Computed values

[r2SCAN+rVV10] ferroelectric o-phase (Pca21) Hf0.5Zr0.5O2 (001) layer between two grounded Rh (110) contacts, 8 cation planes thick, ordered alloy, fcc Rh strained to fit the film, abrupt single-domain model, polarization counted from cubic fluorite, polarized from bottom to top, with one O moved from the film's outermost layer into the electrode at the bottom interface, one per 79 Å², neutral cell (remark: not checked against measurements; the moved atom left the layer that it was put in; an unfinished lab check has two electrodes in the wrong order): net energy of relocating that O atom into the electrode = 2.36 eV
[PBEsol on r2SCAN+rVV10 geometries] ferroelectric o-phase (Pca21) Hf0.5Zr0.5O2 (001) layer between two grounded Pt (110) contacts, 8 cation planes thick, ordered alloy, fcc Pt strained to fit the film, abrupt single-domain model, polarization counted from cubic fluorite, polarized from bottom to top, with one O moved from the film's outermost layer into the electrode at the bottom interface, one per 79 Å², neutral cell (remark: not checked against measurements; the electrode is strained by up to 5.7%; an electrode reconstructed; the defect is spread over several sites; an unfinished lab check has two electrodes in the wrong order): net energy of relocating that O atom into the electrode = 2.52 eV